According to RPBE//r²SCAN+rVV10, the etch step (*O)3Si(OH) + HF(g) → (*O)2SiF(OH) + *OH (HF breaking the Si-O back bond) on trimethylsilylated amorphous SiO2 (2.1 OSi(CH3)3 nm⁻², 2.1 OH nm⁻²) (at the Si that starts bonded to O at 1.60, O at 1.61, O at 1.62 and O at 1.65 Å, whose 1.60 Å bond breaks, 1.45 nm² cell) (remark: r2SCAN+rVV10 missed its lab check on barriers; one patch of a glass that a learned potential made; one site of one small amorphous model) has an activation energy from the adsorbed state of 1.58 eV, a saddle-point energy relative to the separated-reactant asymptote of 1.40 eV and an E_a,rev of 0.39 eV.
According to PBEsol on HSE06 geometries, an O vacancy in tetragonal rutile tin dioxide (charge +1, spin 1/2, about C2v symmetry, nucleus: Sn with 6 O at 2.05 to 2.12 Å, 3.71 Å from the atom with the most spin) has a net spin within the atom's Voronoi cell of 0.014 electrons.
According to TASK on r²SCAN+rVV10 geometries, a shorted capacitor of wurtzite AlN (0001) between Ru(0001) electrodes (12 cation planes thick, hcp Ru strained to fit the film, abrupt single-domain model) (remark: not checked against measurements; sensitive to the k-mesh) has an out-of-plane electric field E_film (negative if opposed to the polarization P) of 0.5 MV/cm.
According to HSE06 on r²SCAN geometries, a Ga atom (bonded to 4 O at 1.79 to 1.93 Å) in amorphous multicomponent oxide with In, Ga and Zn cations in a mole ratio of 1:3:6 (defect-free, quenched sample 1) (remark: such values missed their lab check; a learned potential made the glass) has a nuclear quadrupole coupling constant C_Q of ⁷¹Ga of 22.4 MHz.
At the HSEsol level, a La dopant on a Hf site in zircon-type hafnium silicate (in its lowest form at each charge) (remark: not checked against measurements) shows a relaxation volume of the defect with charge -1, electron chemical potential at the VBM of 17.4 Å³, a ΔV_rel (q = -1, E_F = E_C) of 13.8 Å³, a sensitivity of the defect formation energy to biaxial tensile strain in the (001) plane, charge state -1, electron chemical potential at the VBM of -364 meV/% and a formation energy strain slope, uniaxial tension ∥ [100], q = -1, E_F − E_VBM = 0 of -172 meV/%.
According to HSE06-D3//r²SCAN+rVV10, SiH4 adsorbed on bare bixbyite Y2O3(111) (coverage 0.52 per nm², intact) (remark: not checked against measurements) has an adsorbate binding energy E_b (more negative = stronger binding) of -0.98 eV.
At the ωB97M-V//ωB97X-D3(BJ) level, the gas-phase fragmentation Co(NO)⁺ → NO⁺ + Co (remark: not checked against measurements; the double hybrid and the other functionals disagree; spin-contaminated) shows an energy change on dissociation at 0 K of 3.50 eV.
At the DFT-PBEsol level, interstitial As in MgO in Fm-3m (in the lowest form on its migration path) (remark: not checked against measurements) shows a lowest principal value of the defect elastic dipole, q = +3, Fermi energy at the valence-band maximum (expansion positive) of 31.0 eV, an elastic dipole tensor, middle principal component, q = +3, E_F at VBM, positive if the defect expands the lattice of 31.0 eV and a largest principal value of the elastic dipole tensor in charge state +3 with the Fermi level at the VBM (positive for lattice expansion) of 39.7 eV.
At the r²SCAN+rVV10 level, Pca2₁ ZrO2 with Y on 6.25% and Nb on 6.25% of the cation sites ((001) film at 0% biaxial strain, one quasi-random Zr28Y2Nb2O64 cell, lowest unconstrained path found for polarization reversal in 32 formula units) shows a volume per cation at the transition state of 34.14 Å³ and a calculated bandgap energy (at the transition state) of 3.80 eV.
At the r²SCAN+rVV10 level, an unsupported 8-cation-layer ZrO2 (-101) slab cleaved from the monoclinic P21/c phase (with 1 × (O added as a peroxide) on each face per 35 Å² cell) (remark: not checked against measurements) shows a bulk-referenced out-of-plane strain between cation planes 7 and 8 (labeled from the higher-vacuum-level side) of -8.2 %.
At the r²SCAN+rVV10 level, the reaction SiMe3(NMe2) → C5H14NSi* + H* (by C-H scission; SiMe3(NMe2) = (dimethylamino)trimethylsilane) on amorphous RuO2 film on Ru(0001) bearing 3.8 OH/nm² (model of the native oxide on Ru) (1.57 nm² cell) (remark: one patch of a glass that a learned potential made) shows a bond distance of the new H-O bond in the final state of 1.00 Å and a bond distance of the new C-O bond in the final state of 1.49 Å.
According to r²SCAN+rVV10 on rescaled rev-vdW-DF2 geometries, the Br_Zr defect 4.3 Å beneath the Si-terminated (021) surface of ZrSi2 (axes c < a < b, Br relaxes off the site) (remark: the same calculation in rev-vdW-DF2 missed its lab check on pure metals; metastable, as a structure with a displaced host atom lies lower; reference state: a host atom moved far off its site) has an E_seg (vs. equivalent site 4.6 Å deep, negative when this site is preferred) of 0.87 eV.
According to rev-vdW-DF2, cyclo[CCHCH2CHCHCHCHCH](ads) + O(ads) → cyclo[CCCH2CHCHCHCHCH](ads) + OH(ads) on Cu(111) (remark: this method missed its lab check) has an activation energy relative to the separately adsorbed reactants of 0.75 eV.
According to rev-vdW-DF2, the surface reaction HCOOH_ads → CHOH_ads + O_ads on Ru(0001) with 5.9 × 10¹⁴ cm⁻² of preadsorbed CO (1.02 nm² cell) has a transition-state O–C bond length for the bond being broken of 1.79 Å, an absolute value of the transition-state imaginary frequency, frozen slab of 254 1/cm, a total net Bader charge of the adsorbed species in the TS geometry of -0.55 e and an E_ZPE(TS) − E_ZPE(IS) of -0.06 eV.
According to HSE06-D3(BJ)//r²SCAN+rVV10 with a ωB97M-V cluster correction, the reaction H* + H* → H2(g) (recombinative desorption) at the two atoms of one dimer (Ge-H and Sn-H) on otherwise Cl-passivated Ge(001)-2×1 surface (2.56 nm² cell) (remark: r2SCAN+rVV10 missed its lab check on barriers; the surface rearranged as it relaxed) has an activation energy of 1.99 eV and a barrier for the back reaction of the adsorbed products of 1.07 eV.
According to transition-state theory on optB88-vdW//r²SCAN+rVV10, tetrakis(dimethylamido)hafnium adsorbed on a full inhibitor layer of 1,3-diisopropylimidazol-2-ylidene (bound by IiPr → C9H15N2* + ½ H2; 1.3 per nm²) on bare W(110) surface (1.48 nm² cell, gas at 10 Pa) (remark: not checked against measurements; the reference layer relaxed to a lower form; with estimated vibrations) has a log10 of the equilibrium fractional coverage by the intact molecule at 250 °C, ignoring reactions of -4.1.
According to optB88-vdW//rev-vdW-DF2, the reaction MoCp2Cl* → MoCpCl* + (Cp)* on Mo(110) (remark: this method puts whole depositions too far uphill) has a ΔE_rxn (species adsorbed separately) of -0.48 eV.
At the DFT (r2SCAN) level, a Zn atom (bonded to 4 O; 3.96 Å from the defect) at an O vacancy holding one H (charge +1; as H on metal; the missing O was bonded to 1 In, 1 Ga and 1 Zn; nearest metals Ga at 2.0 Å, Zn at 2.0 Å, In at 2.5 Å, Zn at 3.2 Å and In at 3.4 Å) in non-crystalline InGaZnO4 (remark: not checked against measurements; a learned potential made the glass; without the cell's charged background, about 0.2 eV higher per unit of positive charge; with the core hole its sign may differ) shows an initial-state ΔBE(Zn 1s) vs. the Zn mean in the defect-free film of 0.37 eV and an initial-state Zn 1s core-level shift (CLS) from the same atom's binding energy in the pristine structure of 0.10 eV.
At the r²SCAN + Boltzmann transport with a constant mean free path level, La2Rh2Cd in P4/mbm (r2SCAN structure) (remark: this method missed its lab check) shows an ordinary Hall coefficient R_0 at 295 K in a weak field parallel to a (negative for electron-like carriers) of -2.85 ×10⁻¹⁰ m³/C, a normal Hall coefficient at 295 K in a weak magnetic field parallel to c (negative for n-type conduction) of -6.17 ×10⁻¹⁰ m³/C and an orientation-averaged normal Hall coefficient at 295 K (low field, negative for n-type conduction) of -3.96 ×10⁻¹⁰ m³/C.
At the r²SCAN on PBEsol geometries level, randomly distributed Zr vacancies in zirconium nitride (ZrN) in Fm-3m (5.8 per 100 lattice sites, or 12% of the Zr sites) shows an approx. Zr share of PDOS(E_F) of 81 % and an approx. N share of PDOS(E_F) of 19 %.
At the RPBE on r²SCAN geometries level, a La dopant on a Ti site in titanium disilicide (TiSi2) in Fddd (rich limits set by the pure elements or spontaneous vacancies, ignoring other compounds) (remark: not checked against measurements) shows a solution energy of La under Ti-rich conditions, relative to bulk La of 4.27 eV and a solution energy of La under Si-rich conditions, relative to bulk La of 2.72 eV.
According to RPBE//r²SCAN+rVV10, the etch step (*Ge)(*GeH)2GeH + HF(g) → (*Ge)(*GeH)2GeF + H2(g) (HF replacing H) on Ge(110), with one H on each top Ge atom (1.36 nm² cell) (remark: not checked against measurements) has an adsorption energy ΔE_ads of the unreacted species (more negative = more strongly bound) of -0.01 eV, an E_rxn (non-interacting products minus non-interacting reactants) of -0.33 eV, a reaction energy from separated reactants to adsorbed products of -0.32 eV and an energy required to desorb the volatile reaction product of -0.01 eV.
At the optB88-vdW//rev-vdW-DF2 level, the surface reaction CH3C(O)CHCCH2* → CH3CCHCCH2* + O* on the Si-terminated PtSi(011) surface (axes b < a < c) (remark: the same calculation in rev-vdW-DF2 missed its lab check) shows an E_a from the adsorbed reactant of 1.33 eV and an E_TS relative to the gas-phase reactant of -2.00 eV.
According to r²SCAN-D4//ωB97X-D3(BJ), the reactant complex of the gas-phase reaction Ru(chd)(CO)2 + C6H5OH → RuH(OC6H5)(chd)(CO)2 (singlet; second reactant: a molecular model of a phenolic hydroxyl; surface modeled: an oxidised carbon mask, or a resist; chd: 1,3-cyclohexadiene) (remark: not checked against measurements) has a ΔH_298 with respect to the isolated reactants of -72.8 kJ mol⁻¹.
According to r²SCAN+rVV10, a shorted capacitor of tetragonal (P4mm) BaTiO3 (001) between Co-ended CoAl(001) electrodes (16 cation planes thick, ending in TiO2 below and BaO above, CsCl-type CoAl strained to fit the film, abrupt single-domain model, polarized away from the top interface, at the interface that the polarization points toward) (remark: not checked against measurements) has an interface distance d from the film's terminal cations to the electrode's first atomic layer of 1.78 Å, a rumpling of the electrode's first atomic plane of 0.00 Å, an electrode Bader charge (half nearest the interface) of 1.05 e/nm², an average atoms-in-molecules (AIM) charge q(O) of the film's outermost oxygen of -1.22 e and a max. height of film O above the film's terminating cation layer of -0.10 Å.
At the PBE0-D3(BJ)//ωB97X-D3(BJ) level, the gas-phase dissociation Ir(NMe2)2 → Ir(NMe2) + NMe2 (remark: not checked against measurements) shows a bond dissociation energy at 0 K of 3.37 eV.
According to r²SCAN-D4//PBE0-D3(BJ), the gas-phase reaction Si2Cl6 → SiCl2SiCl3 + Cl (remark: not checked against measurements) has a reaction enthalpy at 298 K of 436.2 kJ mol⁻¹.
At the r²SCAN+rVV10 level, the etch step (*Si)3CH + HF(g) → (*Si)2CH2 + *SiF (HF breaking the C-Si back bond) on SiC (4H polytype, (000-1) surface, each top C singly H-terminated) (0.98 nm² cell) (remark: on the hexagonally stacked one of this polytype's two terraces) shows a slab valence band maximum (VBM) including surface states, relative to vacuum, before reaction of -4.09 eV and a vacuum-referenced lowest unoccupied eigenvalue of the slab prior to the step of -1.16 eV.
According to rev-vdW-DF2//r²SCAN+rVV10, the reaction N-HfCl3* + NH3 + NH3 → N-HfCl2(NH2)* + NH3·HCl (co-reactant's ligand exchange; following N-H* + HfCl4 → N-HfCl3* + HCl; the grafted Hf is bonded to one N and three NH2 of the surface) on β-Si3N4(0001) with 6.0 NH2 and 6.0 NH per nm² (1.50 nm² cell) (remark: not checked against measurements) has a binding energy of both co-adsorbed molecules before reaction, negative if bound of -0.90 eV and a reaction energy from separated reactants to adsorbed products, before desorption of -0.41 eV.
At the DFT (r2SCAN) level, wurtzite GaN with 4.17% Ca and 2.08% Ta on the cation sublattice (stress-free, one quasi-random Ga45Ca2TaN48 cell, uniform polarization reversal through the layered hexagonal structure) (remark: not checked against measurements) shows a barrier height for polarization switching of 432.5 meV per formula unit, an energy difference between the reversed and initial states at fixed dopant positions of 0.7 meV per formula unit and a ½ΔP on switching, c-axis component of 130.3 μC/cm2.
According to ωB97M-V//ωB97X-D3(BJ), gaseous Si(NMe2)(OMe)2 (name: (dimethylamido)dimethoxosilicon) (remark: not checked against measurements) has a vertical IP of 7.06 eV, an adiabatic ionization energy of 5.51 eV, a VEA of 0.46 eV, an adiabatic electron affinity (AEA) of 1.38 eV and a vertical electron detachment energy of the anion of 2.18 eV.
According to HSE06 on r²SCAN geometries (VASP), Si-site Hf at the (111) ISF in silicon (Si) in Fd-3m (charge 0) (remark: not checked against measurements; a lower structure may be missing) has a ΔE_seg (site adjacent to the fault plane, nearest position, negative = segregation favored) of -0.321 eV and a ΔE_seg (most favorable site near the fault, negative = segregation favored) of -0.342 eV.